Calculated properties

CaNb2S4 in Pbcm; DFT-r2SCAN; 11 component of the elastic stiffness tensor in Voigt notation 180 GPa; 12 component of the elastic stiffness tensor in Voigt notation 41.9 GPa; 13 component of the elastic stiffness tensor in Voigt notation 57.1 GPa; 22 component of the elastic stiffness tensor in Voigt notation 152 GPa; 23 component of the elastic stiffness tensor in Voigt notation 40.0 GPa; 33 component of the elastic stiffness tensor in Voigt notation 177 GPa
HfCoZn in Cmcm; DFT-r2SCAN; unscreened Drude plasma energy 4.59 eV; lowest principal unscreened plasma frequency 3.42 eV; lowest plasmon excitation energy 15.40 eV; αs (opaque sample) 43 %; daylight transmittance of a 10 nm film 20 %; hyperbolic bandwidth 0.00 eV
C9H9Br3 in P-1; r²SCAN+rVV10 shifted to the HSE06 gap; photon energy hν at the 1 per micron onset of direct absorption 4.82 eV; computed onset–gap separation (E_onset − E_gap) 0.57 eV; photon energy hν at the 10 per micron onset of direct absorption 5.03 eV; direct absorption coefficient at 589 nm 0.00 per μm; ideal solar cell efficiency for a 0.5 μm thick absorber with direct absorption only 0.0 %
ScAu2 in I4/mmm; DFT-r2SCAN (remark: metallic, and in good metals electrons carry most of the heat); carrier thermal conductivity at 300 K according to the Wiedemann–Franz law 73 W/mK; B/G ratio 2.56; longitudinal elastic wave velocity (vl) 3.90 km/s; S-wave velocity VS 1.98 km/s; average sound speed v_avg 2.21 km/s; θ_Debye 250 K; κ_min 0.63 W/mK
La6RhO12 in R-3; DFT-r2SCAN; effective mass of holes in the a–b plane 4.8 mₑ; hole mass parallel to the c-axis 6.5 mₑ
Y5AgAl2 in I4/mcm; DFT-r2SCAN; average volume per atom 27.2 Å3/atom
C18H22N4O8 in P-1; r²SCAN+rVV10; hole effective mass at 16° from the normal to the ab plane 2.9 mₑ; mh* (15° from b) 20 mₑ
C7H9LiO9S in P-1; r²SCAN+rVV10; nearest-neighbour bond length d(H–O) 0.97 Å; nearest-neighbour bond length d(H–C) 1.08 Å; nearest-neighbour bond length d(C–O) 1.23 Å; distance between nearest carbon atoms 1.38 Å; nearest-neighbour bond length d(O–S) 1.45 Å; nearest-neighbour bond length d(Li–O) 1.87 Å